Simulation summary

[PBEsol against the same mixture relaxed again] HfNb₅C₄ in #12, compare: mixture: PBEsol energy relative to the mixture of competing phases = 60 meV atom⁻¹
[PBEsol against the same mixture relaxed again] monoclinic Nb₆C₅ in #12, compare: mixture: PBEsol energy relative to the mixture of competing phases = -67 meV atom⁻¹
[PBEsol against the same mixture relaxed again] Hf₃Co₂Si₃ in #63, compare: mixture: PBEsol energy relative to the mixture of competing phases = 8 meV atom⁻¹
[PBEsol against the same mixture relaxed again] Zr₃Cd₃O in #227, compare: mixture: PBEsol energy relative to the mixture of competing phases = 33 meV atom⁻¹
[PBEsol against the same mixture relaxed again] BaPd₂P₄ in #139, compare: mixture: PBEsol energy relative to the mixture of competing phases = 0.0 meV atom⁻¹
[PBEsol against the same mixture relaxed again] La₂Ni₂Ge in #71, compare: mixture: PBEsol energy relative to the mixture of competing phases = -8 meV atom⁻¹
[PBEsol against the same mixture relaxed again] CuAsSe in #62, compare: mixture: PBEsol energy relative to the mixture of competing phases = -31 meV atom⁻¹